substitutional Sn on the Al site at the Σ3 (111)[1-10] symmetric tilt grain boundary of CsCl-type RhAl, one solute atom per 0.61 nm²
functional: DFT-r2SCAN
remark: not checked against measurements
segregation energy at the most stable site, relative to a substitutional site in bulk RhAl (negative = favorable segregation): -0.78 eV